{"compound": "In2 Pd1 Sr1", "space_group": "Cmcm", "method": "r2SCAN", "ρ [g cm⁻³]": 7.11, "E_compound − E_competing phases [meV atom⁻¹]": -28, "cohesive energy Ec [eV per atom]": 3.37, "N(EF) [per eV per atom]": 0.40}
{"compound": "Ni1 P2 Ta1", "space_group": "Pnma", "method": "r2SCAN", "volume [Å^3/atom]": 13.6}